When tetragonal Cu2ZnTiS4 (No. 82) (temperature: 300, bands: hse06, doping: 19) is calculated with Boltzmann transport with scattering in proportion to the density of states (r2SCAN's bands fitted to HSE06's, with spin-orbit coupling), the thermoelectric power for 10¹⁹ electrons/cm³ at room temperature in the DOS scattering model is -225 μV K⁻¹ and the thermopower at room temperature for 10¹⁹ cm⁻³ hole doping with a scattering rate proportional to the density of states is 375 μV K⁻¹.